Calculated properties

We ran CCSD(T) with measured sublimation enthalpies on the reaction Ru(Me-amd)2(CO)2(g) + 8 O3(g) → Ru(s) + 4 CO2(g) + 4 HCN(g) + 2 CO(g) + 7 H2(g) + 8 O2(g) (Me-amd: N,N'-dimethylacetamidinate) and found that its reaction enthalpy ΔH at T = 298 K is -22.38 eV.
When the reaction MoF<sub>6</sub>(g) + 3/2 CH<sub>3</sub>OH(g) → Mo(s) + 3/2 CO(g) + 6 HF(g) is calculated with CCSD(T) with measured sublimation enthalpies, the reaction enthalpy ΔH at T = 298 K is 0.35 eV.
When the reaction 1/2 [RhCl(CO)2]2(g) + 1/4 [AlH(CH3)2]2(g) → Rh(s) + 1/2 Al(CH3)Cl2(g) + 2 CO(g) + 1/2 CH4(g) is calculated with CCSD(T) with measured sublimation enthalpies, the reaction enthalpy ΔH at T = 298 K is -0.40 eV.